Computed values

(NO2)BrF6 [P2/m] was studied in the Bethe-Salpeter equation for an X-ray absorption spectrum (on r2SCAN's bands), where its N K-edge XANES first-peak cross section (BSE) equals 15.325 Mb.